{"compound": "BaMg2Bi2", "space_group": "I4/mmm", "system": "(001) surface, ending in half a plane of Ba over Bi", "method": "r²SCAN+rVV10", "surface energy γ [J/m²]": 0.54}
{"compound": "BaLa2ZnS5", "space_group": "I4/mcm", "system": "(112) surface, ending in half a plane of Zn2S2 over S", "method": "r²SCAN", "surface energy γ [J/m²]": 0.62}
{"compound": "(1 0 -1) TaNi2Te3 surface", "space_group": "P2_1/m", "system": "2 Te termination above Te", "method": "r²SCAN+rVV10", "surface energy γ [J/m²]": 0.19}
{"compound": "(10-11) BaCa2Te3 surface", "space_group": "P-3m1", "system": "half a layer of Te termination above Ca, Te and Ba", "method": "r²SCAN+rVV10", "surface energy γ [J/m²]": 0.60}
{"compound": "(10-11) GdOF surface", "space_group": "R-3m", "system": "F termination above Gd", "method": "r²SCAN", "surface energy γ [J/m²]": 1.05}
{"compound": "(0 1 0) monoclinic AlNbO4 surface", "system": "AlNbO4 termination above AlNbO4", "method": "r²SCAN", "surface energy γ [J/m²]": 0.86}
{"compound": "(1 1 0) Cs2AgBiBr6 surface", "space_group": "Fm-3m", "system": "half a layer of Br termination above Cs2AgBiBr2", "method": "r²SCAN+rVV10", "surface energy γ [J/m²]": 0.26}
{"compound": "Cr6C2N", "space_group": "P-31m", "system": "(10-10) surface, ending in half a plane of Cr2N over Cr2C", "method": "r²SCAN", "surface energy γ [J/m²]": 2.48}